amorphous InGaZnO4 of low density (4.75 g/cm³), O atom (bonded to 1 In, 1 Ga and 1 Zn; 3.96 Å from the defect) at an O vacancy (charge +2; the missing O was bonded to 1 In and 3 Zn; nearest metals In at 2.0 Å, Zn at 2.0 Å, Zn at 2.3 Å, Zn at 3.1 Å and Zn at 3.2 Å) by r2SCAN meta-GGA (remark: such values missed their lab check; a learned potential made the glass) => quadrupole coupling C_Q of ¹⁷O 3.95 MHz, field-gradient asymmetry η 0.31
In-Ga-Zn oxide (amorphous, 2:2:1 metal atomic ratio), O atom (bonded to 3 Ga; 3.15 Å from the defect) at interstitial H (charge -1; as a hydroxyl; nearest metals Ga at 2.4 Å, Zn at 2.6 Å, Zn at 2.6 Å, In at 2.8 Å and Ga at 2.9 Å) by HSE06 on r2SCAN geometries (remark: such values missed their lab check; a learned potential made the glass; it may ionize in a larger cell; metals trap two of the electrons, and in HSE06 such forms are almost never as stable as charge +1) => quadrupole coupling C_Q of ¹⁷O 4.84 MHz
In-Ga-Zn oxide (amorphous, 3:1:2 metal atomic ratio), O atom (bonded to 2 In and 1 Ga; 3.52 Å from the defect) at an O vacancy (charge +2; the missing O was bonded to 1 In, 1 Ga and 2 Zn; nearest metals Ga at 1.9 Å, In at 2.4 Å, Zn at 2.4 Å, Zn at 2.9 Å and Zn at 3.0 Å) by HSE06 on r2SCAN geometries (remark: such values missed their lab check; a learned potential made the glass; includes a lasting rearrangement of the glass) => quadrupole coupling C_Q of ¹⁷O 5.41 MHz
In-Ga-Zn oxide (amorphous, 1:1:4 metal atomic ratio), O atom (bonded to 2 In and 2 Zn; 3.45 Å from the defect) at interstitial H (charge +1; as a hydroxyl; nearest metals Ga at 2.4 Å, Zn at 2.6 Å, In at 2.6 Å, Ga at 3.1 Å and Ga at 3.5 Å) by LAK on r2SCAN geometries (remark: such values missed their lab check; a learned potential made the glass) => quadrupole coupling C_Q of ¹⁷O 2.73 MHz
amorphous In-Ga-Zn oxide (In:Ga:Zn = 4:2:3), O atom (bonded to 1 In, 1 Ga and 1 Zn; 2.60 Å from the defect) at interstitial H (charge -1; as H on metal; nearest metals In at 1.9 Å, Ga at 2.0 Å, Ga at 2.1 Å, Ga at 2.8 Å and Zn at 3.4 Å) by r2SCAN meta-GGA (remark: such values missed their lab check; a learned potential made the glass; usually not the lowest form at this charge) => quadrupole coupling C_Q of ¹⁷O 5.51 MHz, field-gradient asymmetry η 0.62
amorphous In-Zn-O with In:Zn = 1:3, O atom (bonded to 1 In and 2 Zn; 3.26 Å from the defect) at an O vacancy (charge 0; the missing O was bonded to 1 In and 3 Zn; nearest metals Zn at 1.7 Å, Zn at 1.9 Å, In at 2.2 Å, Zn at 2.4 Å and Zn at 3.1 Å) by r2SCAN meta-GGA (remark: such values missed their lab check; a learned potential made the glass; it may ionize in a larger cell) => quadrupole coupling C_Q of ¹⁷O 3.42 MHz, field-gradient asymmetry η 0.65
amorphous Ga-Zn oxide (Ga:Zn = 1:5), O atom (bonded to 1 Ga and 3 Zn; 3.26 Å from the defect) at interstitial H (charge -1; as H on metal; nearest metals Zn at 1.6 Å, Zn at 1.7 Å, Zn at 3.2 Å, Zn at 3.2 Å and Zn at 3.2 Å) by r2SCAN meta-GGA (remark: such values missed their lab check; a learned potential made the glass; usually not the lowest form at this charge) => quadrupole coupling C_Q of ¹⁷O 2.54 MHz, field-gradient asymmetry η 0.87
amorphous In-Ga-Zn oxide (In:Ga:Zn = 2:1:2), O atom (bonded to 2 Ga and 1 Zn at 1.81 to 2.01 Å), defect-free, quenched sample 1 by r2SCAN with semicore states (remark: such values missed their lab check; a learned potential made the glass) => quadrupole coupling C_Q of ¹⁷O -4.86 MHz